Calculated properties

Q: What does HSE12 give for a (10-10) slab of Li4BaBi2 in R-3m (4.2 Å slab) (remark: doubtful: it includes the strain energy of another functional's geometry)?
A: The γ_surf is 0.61 J m-2.

Task: estimate the MACE-MPA-0 (machine-learned potential) result for BaCu2PdO4 in Ama2 (remark: doubtful: the cell and its end members may not have kept one structure).
Answer: mixing energy relative to BaCu3O4 and BaPd3O4 in the Pm-3n structure -1.785 meV atom⁻¹

Task: estimate the DFT-r2SCAN result for a Ge_C center in anti-CdI2-type Ta2C (substitution level 1/9).
Answer: density of electronic states g(E) within roughly 0.4 eV on either side of the Fermi level 0.294 states/eV per atom

Q: What does HISS give for BaNb5O8 in P4/m?
A: The density of electronic states g(E) within roughly 0.4 eV on either side of the Fermi level is 0.123 states/eV per atom.

Q: What does DFT-HSE06 give for an Au_Pt center (next to 2 Ag and 10 Pt) in Pt13Ag3 in P-6m2 (substitution level 1/26) (remark: doubtful: it includes the strain energy of another functional's geometry)?
A: The substitution energy E_sub is 0.22 eV.

Task: estimate the DFT-HSE06 result for a Ga_Si center in Zr2MoSi2 in P4/mbm (substitution level 1/12).
Answer: substitution energy E_sub 0.86 eV

Q: What does DFT-HSE06 give for a Mo_Ta center (site 1 of 3) in Ta5In in C2/m (substitution level 1/20)?
A: The density of electronic states g(E) within roughly 0.4 eV on either side of the Fermi level is 0.608 states/eV per atom.

Q: What does DFT-r2SCAN give for an I_Se center (next to 3 Cu and 1 Ti) in TiCu6GeSe8 in I-4m2 (substitution level 1/16)?
A: The density of electronic states g(E) within roughly 0.4 eV on either side of the Fermi level is 0.474 states/eV per atom.

Task: estimate the DFT-r2SCAN result for a V_Na[0] center (site 1 of 2) in Na3LaCl6 in R-3 (30-atom cell, μ_i = μ_i(pure element)).
Answer: defect formation energy 5.69 eV

Task: estimate the HLE17 result for a (110) slab of RbKCdO2 in I4mm (11.3 Å slab).
Answer: theoretical direct band gap 2.390 eV

Task: estimate the r2SCAN+SOC result for a (10-11) slab of ZrTa2Ir2Ga2 in R-3m (11.1 Å slab).
Answer: density of electronic states g(E) within roughly 0.2 eV on either side of the Fermi level 0.652 states/eV per atom

Task: estimate the DFT-r2SCAN result for MnRh5Cu2 in I4/mmm (remark: doubtful).
Answer: c44 135.6 GPa, ν_H 0.308, polycrystalline longitudinal elastic wave velocity v_l 5.562 km s⁻¹, transverse sound velocity v_t of the polycrystalline aggregate 2.930 km s⁻¹ and θ_D^el 412.5 K

Q: What does DFT-HSE06 give for an Al_C center in CsCOF3 in P2_1/c (12.5% Al substitution)?
A: The theoretical largest E_g near the Fermi energy is 4.289 eV, the theoretical HOMO-LUMO energy gap ΔE_HL is 3.227 eV, the net spin magnetic moment per cell is 1 μ_B and the maximum spin magnetic moment on a single atom is 0.785 μ_B.

Q: What does DFT-HSE06 give for Rb3RhH6 in Fm-3m?
A: The a is 8.726 angstrom, the ρ_calc is 3.653 g/cc, the avg. NN distance r_NN is 2.061 angstrom and the closest atom–atom distance is 1.665 angstrom.

Q: What does TM give for a (010) slab of TaFeGe in Pnma (5.7 Å slab)?
A: The vacuum work function is 4.51 eV.

Q: What does DFT-HSE06 give for a Sr_Rb center (site 3 of 3) in Rb3KZn2Ge2 in Pm (substitution level 1/12) (remark: doubtful)?
A: The theoretical largest E_g near the Fermi energy is 0.425 eV and the net spin magnetic moment per cell is 1 μ_B.